CsZnAs (010) surface in C2/m, 4.2 Å thick film by HSE => calculated Eg (direct) 0.846 eV
TaSn4Se10 in P-3m1 by r²SCAN+rVV10 => DOS near EF (about ±0.4 eV) 0.192 states/eV per atom